First-principles data

We ran r2SCAN+rVV10 on orthorhombic H<sub>2</sub>O<sub>2</sub>Pb (Pmn2<sub>1</sub>, #31) and found that its D<sub>calc</sub> is 6.62 g cm⁻³, its energy relative to competing phases is 51 meV/atom and its E<sub>coh</sub> per atom is 3.80 eV/atom. Experiment gives H2O2Pb (phase not stated) a density of 5.69 g/cm³.
We ran r²SCAN on Na5Re3O12 (R-3) and found that its D<sub>calc</sub> is 6.19 g cm⁻³, its energy relative to competing phases is 116 meV/atom and its E<sub>coh</sub> per atom is 4.93 eV/atom.
When La2Zn2I (P63/mmc) is calculated with GGA-PBE, the D<sub>calc</sub> is 6.19 g cm⁻³, the energy relative to competing phases is -23 meV/atom, the E<sub>coh</sub> per atom is 3.09 eV/atom and the density of states at the Fermi energy is 0.99 per eV per atom.
We ran r2SCAN+rVV10 on RbScZrO4 (P21/m) and found that its D<sub>calc</sub> is 4.03 g cm⁻³, its energy relative to competing phases is 35 meV/atom and its E<sub>coh</sub> per atom is 6.56 eV/atom.
When orthorhombic Ag<sub>2</sub>O<sub>4</sub>Te (Fddd, #70) is calculated with GGA-PBE, the D<sub>calc</sub> is 5.67 g cm⁻³ and the E<sub>coh</sub> per atom is 3.31 eV/atom.
We ran GGA-PBEsol on tetragonal CsIr<sub>2</sub>P<sub>2</sub> (I4/mmm, #139) and found that its D<sub>calc</sub> is 8.84 g cm⁻³ and its density of states at the Fermi energy is 0.23 per eV per atom.
We ran r2SCAN+rVV10 on tetragonal FO<sub>2</sub>Ta (P4/mmm, #123) and found that its D<sub>calc</sub> is 6.41 g cm⁻³, its energy relative to competing phases is 146 meV/atom and its E<sub>coh</sub> per atom is 6.86 eV/atom.
We ran r²SCAN on tetragonal Gd<sub>2</sub>MgPd<sub>2</sub> (P4/mbm, #127) and found that its D<sub>calc</sub> is 8.07 g cm⁻³, its energy relative to competing phases is 4 meV/atom, its E<sub>coh</sub> per atom is 4.31 eV/atom and its density of states at the Fermi energy is 0.67 per eV per atom.
We ran r²SCAN on tetragonal Mn<sub>5</sub>PtSn<sub>2</sub> (P-4m2, #115) and found that its D<sub>calc</sub> is 9.01 g cm⁻³, its energy relative to competing phases is 51 meV/atom, its E<sub>coh</sub> per atom is 3.75 eV/atom and its density of states at the Fermi energy is 0.47 per eV per atom.
We ran r2SCAN+U on orthorhombic MnO<sub>20</sub>Ta<sub>2</sub>Ti<sub>7</sub> (Cmmm, #65) and found that its D<sub>calc</sub> is 5.47 g cm⁻³ and its energy relative to competing phases is 22 meV/atom.
We ran r²SCAN on tetragonal Cl<sub>4</sub>Np (I4<sub>1</sub>/amd, #141) and found that its D<sub>calc</sub> is 4.78 g cm⁻³, its energy relative to competing phases is -59 meV/atom and its E<sub>coh</sub> per atom is 4.05 eV/atom. Measurements on it find a density of 4.92 g/cm³ (given as specific gravity).
We ran GGA-PBE on cubic CdCu<sub>4</sub>Zr (F-43m, #216) and found that its D<sub>calc</sub> is 8.59 g cm⁻³, its E<sub>coh</sub> per atom is 3.66 eV/atom and its density of states at the Fermi energy is 0.18 per eV per atom.
We ran GGA-PBE on hexagonal Cr<sub>3</sub>CsSe<sub>3</sub> (P6<sub>3</sub>/m, #176) and found that its D<sub>calc</sub> is 5.17 g cm⁻³, its energy relative to competing phases is -87 meV/atom, its E<sub>coh</sub> per atom is 3.68 eV/atom and its density of states at the Fermi energy is 0.15 per eV per atom.
When orthorhombic BCoW (Pnma, #62) is calculated with r²SCAN, the D<sub>calc</sub> is 13.92 g cm⁻³, the energy relative to competing phases is -16 meV/atom, the E<sub>coh</sub> per atom is 6.67 eV/atom and the density of states at the Fermi energy is 0.20 per eV per atom. Experimentally, BCoW (Pnma) has a density of 13.69 g/cm³.
When tetragonal Na<sub>4</sub>Se<sub>4</sub>Sn (P-42<sub>1</sub>c, #114) is calculated with GGA-PBE, the D<sub>calc</sub> is 3.46 g cm⁻³, the energy relative to competing phases is -27 meV/atom and the E<sub>coh</sub> per atom is 2.93 eV/atom. When Na4Se4Sn (tetragonal) is measured, the density is 3.61 g/cm³ (single crystal, calculated from X-ray cell).
We ran r2SCAN+U on U3O8 (C2/m) and found that its D<sub>calc</sub> is 9.15 g cm⁻³ and its energy relative to competing phases is 94 meV/atom. When U3O8 (Amm2) is measured, the density is 8.3 g/cm³ (298 K).
When tetragonal As<sub>2</sub>CsGa<sub>3</sub>S<sub>2</sub> (I-4m2, #119) is calculated with r2SCAN+rVV10, the D<sub>calc</sub> is 4.74 g cm⁻³ and the E<sub>coh</sub> per atom is 3.56 eV/atom.
When triclinic C<sub>4</sub>H<sub>8</sub>PO<sub>4</sub>N<sub>3</sub> (P1, #1) is calculated with r2SCAN+D4, the D<sub>calc</sub> is 1.72 g cm⁻³ and the energy relative to competing phases is 145 meV/atom.
We ran r²SCAN on orthorhombic Ba<sub>2</sub>Cu<sub>9</sub>S<sub>8</sub> (Immm, #71) (spin-paired calculation) and found that its D<sub>calc</sub> is 5.39 g cm⁻³, its E<sub>coh</sub> per atom is 3.99 eV/atom and its density of states at the Fermi energy is 0.31 per eV per atom.
When monoclinic As<sub>2</sub>H<sub>2</sub>KO<sub>8</sub>Sc (C2/c, #15) is calculated with r2SCAN+rVV10, the D<sub>calc</sub> is 3.20 g cm⁻³, the energy relative to competing phases is 1 meV/atom and the E<sub>coh</sub> per atom is 4.71 eV/atom.
We ran r2SCAN+U on monoclinic CoCsO<sub>2</sub> (C2/c, #15) and found that its D<sub>calc</sub> is 5.14 g cm⁻³ and its energy relative to competing phases is 31 meV/atom.
When TlAuSe3 (C2/c) is calculated with r2SCAN+rVV10, the D<sub>calc</sub> is 7.83 g cm⁻³ and the E<sub>coh</sub> per atom is 3.01 eV/atom.
We ran r²SCAN on monoclinic B<sub>2</sub>C<sub>3</sub>Th<sub>3</sub> (P2/m, #10) and found that its D<sub>calc</sub> is 9.66 g cm⁻³, its energy relative to competing phases is 3 meV/atom, its E<sub>coh</sub> per atom is 7.17 eV/atom and its density of states at the Fermi energy is 0.30 per eV per atom. Experimentally, it has a density of 9.94 g/cm³ (from unit cell).
When tetragonal Ir<sub>2</sub>P<sub>2</sub>Sm (P4/nmm, #129) is calculated with r²SCAN, the D<sub>calc</sub> is 12.13 g cm⁻³, the energy relative to competing phases is -33 meV/atom and the density of states at the Fermi energy is 0.29 per eV per atom.
When tetragonal Cs<sub>2</sub>F<sub>8</sub>NiPd (P4/mmm, #123) is calculated with r2SCAN+U, the D<sub>calc</sub> is 4.72 g cm⁻³.
When CaNi4As4 (P4/mmm) is calculated with r2SCAN+rVV10, the D<sub>calc</sub> is 6.17 g cm⁻³, the energy relative to competing phases is 116 meV/atom, the E<sub>coh</sub> per atom is 4.22 eV/atom and the density of states at the Fermi energy is 0.61 per eV per atom.
We ran r²SCAN on MnCrO4 (Cmmm) and found that its D<sub>calc</sub> is 5.08 g cm⁻³, its energy relative to competing phases is 21 meV/atom, its E<sub>coh</sub> per atom is 5.09 eV/atom and its density of states at the Fermi energy is 0.14 per eV per atom.
We ran r²SCAN on trigonal Co<sub>2</sub>Li<sub>6</sub>MgO<sub>7</sub> (P-31m, #162) (spin-paired calculation) and found that its D<sub>calc</sub> is 3.32 g cm⁻³ and its E<sub>coh</sub> per atom is 4.45 eV/atom.
When monoclinic CuMgNi<sub>3</sub>O<sub>5</sub> (C2/m, #12) is calculated with r2SCAN+rVV10, the D<sub>calc</sub> is 6.27 g cm⁻³ and the E<sub>coh</sub> per atom is 4.95 eV/atom.
We ran r2SCAN+rVV10 on tetragonal InKS<sub>2</sub> (I-42d, #122) and found that its D<sub>calc</sub> is 3.24 g cm⁻³ and its E<sub>coh</sub> per atom is 3.56 eV/atom.
When rhombohedral F<sub>3</sub>W (R-3c, #167) is calculated with r2SCAN+U, the D<sub>calc</sub> is 7.01 g cm⁻³ and the energy relative to competing phases is -33 meV/atom.
When NaSnSb (P63mc) is calculated with r²SCAN, the D<sub>calc</sub> is 4.58 g cm⁻³ and the energy relative to competing phases is -14 meV/atom.